Within DD-r²SCAN, a complex of interstitial C and Si-site Ga in 4H-carborundum (in its lowest form at each charge) (remark: not checked against measurements) is found to have a relaxation volume (charge 0) of 14.8 Å³, a slope of the formation energy with tensile biaxial strain in the (001) plane (charge 0) of -463 meV/%, a slope of the formation energy with tensile strain under uniaxial stress along [100] (charge 0, minimum over orientations) of -315 meV/% and a slope of the formation energy with tensile strain under uniaxial stress along [100] (charge 0, maximum over orientations) of -119 meV/%. the reaction 2 [AlH(CH3)2]2(g) + 1/4 [CuCl]4(g) → CuAl(s) + 2 Al(CH3)3(g) + Al(CH3)2Cl(g) + 2 H2(g) was studied in ωB97M(2) with measured sublimation enthalpies and rev-vdW-DF2's formation energy of the solid (remark: the same calculation in ωB97M-V missed its lab check), where its reaction enthalpy at 298 K equals -0.15 eV. The recoil ejection of SiCl from the surface of H-capped Si₀.₅Ge₀.₅(100)-(2×1) surface (one H per dimer atom) in which 0.8 H per nm² have been exchanged for Cl (kick along the outward normal to the group SiCl as a whole, which has 3 Si-Ge bonds to the surface and whose Si lies 1.94 Å below the highest atom, 1.22 nm² cell at 0 K, one trajectory after a recoil of 8.045 eV) was studied in r²SCAN molecular dynamics, where its greatest force pulling the SiCl back equals 4.18 eV/Å, its rise of the SiCl at the greatest force equals 1.00 Å, its angle of its flight from the normal (as the SiCl comes clear) equals 48 degrees, its kinetic energy of its lateral motion (as the SiCl comes clear) equals 0.41 eV, its kinetic energy of its rotation and vibration (as the SiCl comes clear) equals 0.02 eV and its kinetic energy of the slab (as the SiCl comes clear) equals 0.64 eV. Within DD-PBE0 on HSE06 geometries, a complex of Hf-site Sc and O-site F in monoclinic hafnium(IV) oxide (charge +1, spin 1/2, on the O site with 3 Hf at a mean 2.08 Å, about C1 symmetry, nucleus: Hf with 7 O at 2.04 to 2.23 Å, 2.23 Å from the atom with the most spin) is found to have a net spin on the atom (in its Voronoi cell) of -0.013 electrons. the dissociation of CoH(PF₃)₄* into CoH(PF₃)₃* and PF₃* on the Co/Si-terminated CoSi(100) surface precovered with 15.4 Si atoms per nm² (1.56 nm² cell) was studied in RPBE//rev-vdW-DF2 (remark: the layer is metastable; a lower path, on which other bonds change too, may exist; it binds differently on the clean surface; the clean surface's cell may differ in width; the clean surface's value is doubtful), where its energy of the transition state less that on the clean surface, both relative to the gas equals 0.35 eV. a two-dimensional TiOF₂ monolayer with the NbOI₂-type lattice (in a form with the cell's two metals shifted opposite ways, on the polar form's lattice) was studied in PBEsol (remark: not checked against measurements; the polar form is unstable), where its energy relative to the polar form equals -33.34 meV per 8-atom cell. Within rev-vdW-DF2, the surface reaction Ni(CH₃)Cl_ads → NiCl_ads + CH₃_ads over Ni(111) (remark: this method puts whole depositions too far uphill) is found to have a reaction energy (each species adsorbed separately) of 0.14 eV. Hf on Sr's site in Aurivillius-phase SrBi2Ta2O9 (Cmc21) was studied in HSE06 (remark: a further charge may be stable), where its highest stable charge equals 2 e and its lowest stable charge equals 0.00 e. Within r²SCAN+rVV10, the etch step CH3F(g) → CH3 (on 1 Ru) + F (on 1 Ru) (CH3F breaking its C-F bond) on pristine RuO₂(110) surface (1.18 nm² cell) (remark: not checked against measurements; r2SCAN+rVV10's magnetism here may be an artefact) is found to have an adsorption energy before reaction (negative if bound) of -0.93 eV and a reaction energy (from the separated reactants to the product) of -0.97 eV. The band of the Si-O stretch of OH bonded to Hf and Si (one mode per cell) at the reacting site after the step O-HfCl3* + glycol → O-HfCl2(OCH2CH2OH)* + HCl (earlier: HfCl4 binds at O-H and loses Cl as HCl) on α-cristobalite SiO₂(101) with a single-silanol density of 4.9 nm⁻² (1.6 nm² cell) was studied in rev-vdW-DF2 (remark: not checked against measurements; the product may have lower forms), where its infrared intensity (per cell, field normal to the surface) equals 35 km/mol. a 4-atom Re cluster on hydroxylated α-Al2O3(0001), with 15.3 bridging OH per nm² (lowest form found, unreacted with the surface) was studied in r²SCAN+rVV10 (remark: this method missed its lab check; may include a change of the surface itself), where its energy to detach one atom as an isolated adatom equals 4.51 eV. Within r²SCAN ΔSCF, an O atom (neighbours Zn at 2.03 Å (which has 3 O), In at 2.15 Å (6 O), In at 2.16 Å (6 O), In at 2.31 Å (6 O); 2.64 Å from the defect) at an O vacancy with one H 2.2 Å away (charge -1; as H on metal; the missing O was bonded to 2 Ga and 1 Zn; the metals nearest to the vacant site are Ga at 1.6 Å, Ga at 1.6 Å, Zn at 2.1 Å, Ga at 3.2 Å and Zn at 3.4 Å) in a-InGaZnO₄ obtained at a quenching rate of 3 K ps⁻¹ (remark: not checked against measurements; a learned potential made the glass; metals trap two of the electrons, and in HSE06 such forms are almost never as stable as charge +1; without the cell's charged background, about 0.2 eV higher per unit of positive charge) is found to have a core-level O 1s binding-energy shift (relative to its element's mean in the defect-free film) of -0.69 eV.